{"compound": "Y6MoO12", "space_group": "R-3", "system": "-1.5% uniaxial strain along [11-20]", "method": "DFT-PBEsol", "remark": "without LO-TO splitting", "highest phonon wavenumber at q = 0 (without LO–TO splitting) [cm-1]": 750}